Calculated properties

Q: What does r2SCAN give for CoFe3 (space group Cmmm)?
A: The saturation magnetisation μ_0M_s is 2.50 T and the P(EF) is -39 %.
Experiment gives CoFe3 (phase not stated) a saturation magnetisation of 2.504 T (298 K).

Q: What does r2SCAN give for KCuHfSeS2 (space group Cmcm)?
A: The average volume per atom is 23 A^3/atom.

Q: What does r2SCAN+rVV10 give for SnTiS4 (space group P2/m)?
A: The ρλ figure of merit along the worst transport axis is 602 ×10⁻¹⁶ Ω m².

Q: What does r2SCAN give for Pd5Mg3 (space group Cmmm)?
A: The CIE L* is 83, the CIELAB a* is 0.00, the b* value is 5 and the CIELAB chroma C* is 5.

Q: What does r2SCAN give for AuNiNb (space group P-6m2)?
A: The heat of formation is -0.1 eV atom⁻¹.

Task: estimate the r2SCAN+rVV10 result for FeCoSe4 (space group P2/m).
Answer: C46 -6.8 GPa

Task: estimate the r2SCAN result for Rh3LaC (space group Pm-3m).
Answer: heat of formation -0.4 eV atom⁻¹

Task: estimate the r2SCAN result for Ga3PdY3Ge2 (space group P-62m).
Answer: ε2 at 3 eV excluding the intraband (Drude) term 20 and ε2 at 5 eV excluding the intraband (Drude) term 8.7

Task: estimate the r2SCAN result for Ga2Ba2Ge (space group C2/m).
Answer: mean Bader atomic volume of barium 30.8 Å^3, mean Bader atomic volume of gallium 31.2 Å^3 and mean Bader atomic volume of germanium 30.9 Å^3

Task: estimate the r2SCAN result for Rh3Mg2Si (space group Cmmm).
Answer: modulus of elasticity in shear 89.4 GPa, E 226 GPa, Poisson ratio 0.27, theoretical density 7.74 g/cm^3, bulk modulus 161 GPa and A^U 0.04

Q: What does r2SCAN give for TaFeCo (space group Imma)?
A: The heat of formation is -0.1 eV atom⁻¹.

Task: estimate the r2SCAN result for Ca7Al10 (space group R-3m).
Answer: ρλ figure of merit along the worst transport axis 39.5 ×10⁻¹⁶ Ω m²

Q: What does r2SCAN+U give for Cs2Ni(SO4)2·6H2O (space group P21/c)?
A: The saturation magnetisation μ_0M_s is 0.065 T.

Task: estimate the r2SCAN result for CuTi2ZrN (space group P4/mmm).
Answer: λ at the reflectance dip 530 nm and R at the reflectance dip 47 %

Q: What does r2SCAN give for half-Heusler SnPtMn?
A: The intraband plasma frequency is 6.38 eV, the r.m.s. Fermi speed is 7.39 ×10⁵ m/s, the ρλ is 9.89 ×10⁻¹⁶ Ω m² and the degree of spin polarization of the current is 43 %.

Q: What does r2SCAN give for Ir3Th7 (space group P63mc)?
A: The ε2 at 3 eV excluding the intraband (Drude) term is 12 and the ε2 at 5 eV excluding the intraband (Drude) term is 11.